* uncovered (0001) face of cobalt, surface Co atom (bonded to 9 Co, and to Cl and Ta of the adsorbate; 0.1 Å above the adsorbate-free surface's top heavy atom; one of 2 alike) beside intact adsorbed TaCl5, adsorbed at an areal density of 1.19/nm²: r2SCAN ΔSCF on r2SCAN+rVV10 geometries (remark: its lab check passed, but had no case like this; about the mean of a spin-split line) core-level Co 2p3/2 binding-energy shift (relative to the substrate's own line) -0.09 eV, initial-state part of the Co 2p3/2 shift (relative to the substrate's own line) -0.15 eV, final-state (screening) part of the Co 2p3/2 shift (relative to the substrate's own line) 0.06 eV